Compound  Symmetry  Case  Functional  Remark  Result
TaHgCu  P4/nmm  -  DFT (PBEsol)  -  electronic DOS in a window of about ±0.2 eV centered on the Fermi energy 0.566 states/eV per atom
MnOsSi2  P21  at 6 GPa  mTASK  -  electronic DOS in a window of about ±0.2 eV centered on the Fermi energy 0.182 states/eV per atom; spin polarization near the Fermi level -78.45 %; maximum spin magnetic moment on a single atom 3.103 μB
LaZn4  Cmcm  +3.6% [001]/[100] shear strain  DFT (r2SCAN)  -  electronic DOS in a window of about ±0.2 eV centered on the Fermi energy 0.545 states/eV per atom; elastic strain energy 4.291 meV atom⁻¹; shear stress 1.915 GPa
InGa2P2Sb  Imm2  -  DFT (PBEsol)  -  electronic DOS in a window of about ±0.2 eV centered on the Fermi energy 0.018 states/eV per atom
Au2InBi3  P4/mmm  -  optB88-vdW  doubtful  electronic DOS in a window of about ±0.2 eV centered on the Fermi energy 0.498 states/eV per atom
Ca2MnBiO6  C2/m  -  WC  -  electronic DOS in a window of about ±0.2 eV centered on the Fermi energy 0.277 states/eV per atom; spin polarization near the Fermi level 25.80 %; maximum spin magnetic moment on a single atom 2.638 μB
LaFe2Ga  P63/mmc  keeping the LaFe2Si lattice  DFT (r2SCAN)  -  electronic DOS in a window of about ±0.2 eV centered on the Fermi energy 0.528 states/eV per atom; spin polarization near the Fermi level 29.95 %; Hill-averaged shear modulus GH 37.22 GPa; E_VRH 99.20 GPa; c11 205.1 GPa; c12 91.25 GPa
NbPtCo2  Amm2  -  DFT (PBEsol)  -  electronic DOS in a window of about ±0.2 eV centered on the Fermi energy 0.574 states/eV per atom; spin polarization near the Fermi level -37.44 %; maximum spin magnetic moment on a single atom 0.598 μB
Hf2NbS3Te3  P3m1  -2% equibiaxial strain in (0001)  rev-vdW-DF2  -  electronic DOS in a window of about ±0.2 eV centered on the Fermi energy 0.535 states/eV per atom; ⟨σ∥⟩ (tension positive) -2.528 GPa
Hf2Co  I4/mcm  -  DFT (PBEsol)  -  electronic DOS in a window of about ±0.2 eV centered on the Fermi energy 1.053 states/eV per atom; Hill-averaged shear modulus GH 33.62 GPa; E_VRH 93.53 GPa; c11 197.8 GPa; c12 174.4 GPa; c13 83.56 GPa
Cd3SbI3  Pm-3m  -  DFT (r2SCAN)  -  electronic DOS in a window of about ±0.2 eV centered on the Fermi energy 0.239 states/eV per atom; Hill-averaged shear modulus GH 17.22 GPa; E_VRH 45.00 GPa; c11 71.70 GPa; c12 22.32 GPa; c44 13.49 GPa
Pd5CuP  P4/mmm  -  optPBE-vdW  -  electronic DOS in a window of about ±0.2 eV centered on the Fermi energy 0.527 states/eV per atom